Computed values

MACE-MPA-0 (machine-learned potential) predicts that CrMoO₆ (No. 99) has a lowest optical phonon at the zone centre (negative if imaginary) of -215.0 cm⁻¹. MACE-MPA-0 (machine-learned potential) gives lead indium niobate (Pb₂InNbO₆) (No. 123) a lowest optical phonon at the zone centre (negative if imaginary) of -224.3 cm⁻¹.